compound  symmetry  case  method  theoretical E_gap [eV]
ScInAl2N4  C2/m  +0.8% biaxial strain in the (100) plane  GW (G0W0@r2SCAN)  3.3
Sr₂AlAsO₆  Fm-3m  +2% [111] uniaxial strain  TASK  2.9
In₂Ga₅P₆Sb  R3m  -  r2SCANh  0.8
LaSbS₂F₂  Pmn2₁  -  DFT-LDA  1.8